First-principles data

orthorhombic NiB (Cmcm), (010) surface, top layer Ni, then B | DFT (r2SCAN) | electron work function 5.1 eV
β-Si3N4, phosphorus-carbon pair (P_Si–C_N) | hybrid DFT (HSE06) | binding energy for C_N⁺ + P_Si⁺ -> (C_N–P_Si)²⁺ (energy released on pairing) -0.29 eV | binding energy for C_N⁰ + P_Si⁺ -> (C_N–P_Si)⁺ (energy released on pairing) 0.48 eV | binding energy for C_N⁻ + P_Si⁺ -> (C_N–P_Si)⁰ (energy released on pairing) 1.52 eV | binding energy for C_N⁻ + P_Si⁻ -> (C_N–P_Si)²⁻ (energy released on pairing) -0.07 eV
rutile SnO2, lanthanum substitutional on tin (La_Sn), growth conditions most conducive to defect formation | r²SCAN with HSE06 band edges (remark: further charges may be stable) | formation energy with the Fermi level at midgap 3.67 eV
monoclinic Ag3P11 (Cm), nitrogen substitutional on phosphorus (N_P), lattice site 2a (0.81 0 0.04), growth environment most favourable for its incorporation | r²SCAN with HSE06 band edges | defect formation energy of the 0 charge state for E_F at the valence band edge 1.33 eV | defect formation energy of the -1 charge state for E_F at the valence band edge 2.92 eV | defect formation energy of the -2 charge state for E_F at the valence band edge 4.11 eV
monoclinic MgTeO4 (P2/c), native tellurium interstitial (Te_i), Δμ from equilibrium with the host's decomposition products | r²SCAN with HSE06 band edges | defect formation energy of the +4 charge state for E_F at the valence band edge -3.16 eV | defect formation energy of the +2 charge state for E_F at the valence band edge 1.42 eV | defect formation energy of the +1 charge state for E_F at the valence band edge 4.81 eV | defect formation energy of the 0 charge state for E_F at the valence band edge 8.37 eV
tetragonal Hg4BeSe5 (I-4), vacant mercury site (Va_Hg), growth conditions most conducive to defect formation | r²SCAN+rVV10 with HSE06 band edges (remark: further charges may be stable) | defect formation energy of the +4 charge state for E_F at the valence band edge 1.72 eV | defect formation energy of the +3 charge state for E_F at the valence band edge 1.29 eV | defect formation energy of the +2 charge state for E_F at the valence band edge 1.17 eV | defect formation energy of the 0 charge state for E_F at the valence band edge 1.30 eV | defect formation energy of the -2 charge state for E_F at the valence band edge 1.91 eV
Sr2ScTaO6 (P21/c), interstitial H, in the growth that favours it most | r²SCAN with HSE06 band edges | defect formation energy of the +1 charge state for E_F at the valence band edge -1.64 eV | defect formation energy of the -1 charge state for E_F at the valence band edge 6.60 eV
monoclinic Ag2CdSiSe3S (Cm), (001) surface, top layer a half-occupied layer of Ag, then 2 Se, from the bulk band edges | r²SCAN+rVV10 | electron affinity (EA) 4.1 eV